{"compound": "wurtzite GaN", "system": "In(Ga)-F(i) associate, charge -1, Cs symmetry, local vibrational mode: the 6th highest of 7 found about its light atoms, in a phonon gap", "method": "DFT-r2SCAN", "remark": "further local modes may be missing", "mode kinetic energy fraction on the defect F": 0.69, "mode kinetic energy fraction on N at 2.32 Å from the defect's F": 0.05, "mode kinetic energy fraction on N at 2.42 Å from the defect's F": 0.05, "higher of the kinetic energy distribution (KED) fractions for the 2 gallium atoms 2.00 Å from the defect's fluorine": 0.02, "squared amplitude of the normalised mass-weighted eigenvector on a Ga atom 2.00 Å from the defect F, smaller of 2 such values": 0.02, "inclination to the c axis of the motion of the fluorine atom in the defect [°]": 73}